crystal & symmetry & system & theory & remark & result \\
\hline
NiAl & Pm-3m & freestanding [110]-oriented nanowire, 0.61 nm in diameter,, 10 atoms per unit cell, composition Al₅Ni₅, T = 300 K, transport along the wire axis & RPBE on rescaled r²SCAN geometries & not checked against measurements; functionals differ widely on its moments; its moments gain little, and may vanish with more k-points & ballistic conductance at E − EF = -0.2 eV 3.66 G₀; ballistic conductance at E − EF = -0.1 eV 3.65 G₀; ballistic conductance at E − EF = +0.1 eV 4.61 G₀; ballistic conductance at E − EF = +0.2 eV 4.04 G₀ \\
one Zr adatom on unsupported graphene with a divacancy whose 4 edge carbons are replaced in alternation by N and O & - & - & r²SCAN+rVV10 & this method missed its lab check & binding strength at the deepest site, measured from the isolated atom (positive if bound) 7.47 eV; energy at the penetration transition state, referenced to the free atom -4.49 eV; energy at the most stable site relative to bulk Zr -1.51 eV; transition-state energy for passing through the sheet, relative to bulk Zr 1.47 eV; energy of the most strongly bound site measured from the adatom state on the pristine sheet -5.61 eV; energy difference between the penetration transition state and an adatom on the pristine sheet, positive if the transition state is higher -2.63 eV \\
atomic Ti adsorbed on Si-terminated C54-TiSi2(111) & - & - & rev-vdW-DF2 & this method missed its lab check & formation energy, Ti(s) reference -0.23 eV \\
gaseous Pd(CO)2 & - & name: dicarbonylpalladium & ωB97M-V without VV10//ωB97X-D3(BJ) & - & permanent dipole moment 0.34 D \\